DFT results

| compound | symmetry | theory | bulk modulus K [GPa] |
|---|---|---|---|
| PtAlCu2 | I-4m2 | PBEsol | 187 |